ordered Hf₀.₅Ti₁.₅C [P-3m1] | DFT-r2SCAN | a: 6.228 Å | c: 5.040 Å
LaPt₄Au₈ [I4/mmm] | DFT-r2SCAN | a: 9.229 Å | c: 5.667 Å
Ba₂Mg₃Si₄ [C2/m] | DFT-r2SCAN | a: 12.08 Å | unit-cell edge length b: 4.630 Å | c: 15.68 Å | conventional unit cell angle β: 94.95 degrees
Sr₄Sn₂Bi₅ [P2/m] | DFT-r2SCAN | a: 8.162 Å | unit-cell edge length b: 4.691 Å | c: 10.11 Å | crystallographic density D_x: 7.034 g/cm^3 | mean distance to the closest neighbouring atom: 3.180 Å | conventional unit cell angle β: 95.37 degrees
MnBi₂Te₄ [P-1], Pb atom occupying a Bi lattice site (6-fold site), 1 in 8 | DFT-PBEsol (remark: not the ground state) | a: 4.267 Å | unit-cell edge length b: 7.300 Å | c: 14.48 Å | average bond length at the dopant site (6 nearest neighbors): 3.172 Å | relative change in mean atomic volume: -0.751 %
Rb₂CuAuI₆ [I4/mmm] | DFT-HSE06 | a: 8.294 Å | c: 12.14 Å | crystallographic density D_x: 4.741 g/cm^3 | mean distance to the closest neighbouring atom: 2.901 Å | average I nearest-neighbor distance: 2.587 Å
ordered Sr₀.₅Ca₀.₅Pd₂Sn [P-6m2] | DFT-r2SCAN | a: 4.592 Å | c: 9.784 Å
scheelite-type LuVO4 [I41/a] | DFT-r2SCAN | a: 4.970 Å | c: 10.99 Å